Calculations on Co6 Hf1 Si4 (space group P-6m2) with DFT-r2SCAN yield a largest sphere-integrated spin magnetic moment of 0.69 Bohr magnetons. Calculations on Ge1 S8 V4 (space group F-43m) with DFT-r2SCAN yield a largest sphere-integrated spin magnetic moment of 1.38 Bohr magnetons and an E(best non-AM order) − E(best AM order) of -9.8 meV per magnetic atom. When it is measured, the ordered moment is 0.5 μB (for V, neutron diffraction). Calculations on Ce1 Ga3 Pt1 (space group I4mm) with DFT-r2SCAN yield a largest sphere-integrated spin magnetic moment of 0.95 Bohr magnetons. With r²SCAN+rVV10, we obtain for Ba2 Mn1 Se3 (space group Cmcm) a largest sphere-integrated spin magnetic moment of 4.17 Bohr magnetons. Calculations on Br4 Cl2 Tc1 Tl2 (space group C2/m) with r²SCAN+rVV10 yield a largest sphere-integrated spin magnetic moment of 2.02 Bohr magnetons. Calculations on Mn1 Ni1 Te3 (space group R-3) with DFT-r2SCAN yield a largest sphere-integrated spin magnetic moment of 3.91 Bohr magnetons. With DFT-r2SCAN, we obtain for MnPt6Cu (space group P4/mmm) a largest sphere-integrated spin magnetic moment of 4.05 Bohr magnetons. Calculations on Cr1 Ge1 (space group Amm2) with DFT-r2SCAN yield a largest sphere-integrated spin magnetic moment of 2.46 Bohr magnetons. Calculations on Sc2ZrIn3 (space group P4/mmm) with DFT-r2SCAN yield a largest sphere-integrated spin magnetic moment of 0.41 Bohr magnetons. Calculations on Ba1 Cu1 Ir1 O5 (space group C2/c) with r²SCAN+U yield a largest sphere-integrated spin magnetic moment of 0.99 Bohr magnetons and an E(best non-AM order) − E(best AM order) of -36 meV per magnetic atom. Calculations on F2 Fe2 O1 (space group C2/c) with r²SCAN+U yield a largest sphere-integrated spin magnetic moment of 3.40 Bohr magnetons, a mean spin splitting ⟨ΔEs⟩ of the filled bands (topmost 1 eV) of 0.026 eV, an average spin splitting in the lowest 1 eV of unoccupied states of 0.052 eV and an E(best non-AM order) − E(best AM order) of 4.8 meV per magnetic atom. With DFT-r2SCAN, we obtain for Ti3PdPt2In2Al (space group Amm2) a largest sphere-integrated spin magnetic moment of 0.56 Bohr magnetons. Calculations on Br2 Cl5 Cu2 K3 (space group I4/mmm) with r²SCAN+U+rVV10 yield a largest sphere-integrated spin magnetic moment of 0.42 Bohr magnetons. Calculations on Co5 P2 Sc1 (space group Immm) with DFT-r2SCAN yield a largest sphere-integrated spin magnetic moment of 1.40 Bohr magnetons. With r²SCAN+U+rVV10, we obtain for F2 Mo1 O1 (space group Immm) a largest sphere-integrated spin magnetic moment of 1.13 Bohr magnetons. Calculations on In1 Mg1 O4 V1 (space group P4122) with r²SCAN+U yield a largest sphere-integrated spin magnetic moment of 1.53 Bohr magnetons, a mean spin splitting ⟨ΔEs⟩ of the filled bands (topmost 1 eV) of 0.041 eV, an average spin splitting in the lowest 1 eV of unoccupied states of 0.035 eV and an E(best non-AM order) − E(best AM order) of 0.2 meV per magnetic atom.